Calculations on a complex of a C-for-N substitution and a Mg-for-Si substitution in β-Si$_3$N$_4$ (q = -1, N site (3 × Si, 1.73 Å)) with r2SCAN (remark: such values missed their lab check) yield an initial-state ΔBE(N 1s) vs. defect-free crystal (single atom at r = 3.5 Å from defect center) of -0.60 eV and an initial-state ΔBE(N 1s) vs. defect-free crystal (single atom at r = 3.7 Å from defect center) of -0.62 eV.
Calculations on B on Al's site next to interstitial H in wurtzite AlN (P63mc) (charge +1) with r2SCAN (remark: such values missed their lab check) yield a nitrogen 1s initial-state core-level shift (CLS) in binding energy with respect to the pristine crystal, for the one atom with the lower value among 2 inequivalent types 1.8 Å from the center of the defect of 1.38 eV, an initial-state N 1s core-level binding energy shift relative to the pristine crystal, averaged over 2 atoms at 1.8 Å from the defect center (higher value of 2 inequivalent site types at that distance) of 1.47 eV, an initial-state ΔBE(N 1s) vs. defect-free crystal (single atom at r = 1.9 Å from defect center) of 0.95 eV and an initial-state ΔBE(N 1s) vs. defect-free crystal (single atom at r = 3.0 Å from defect center) of 0.43 eV.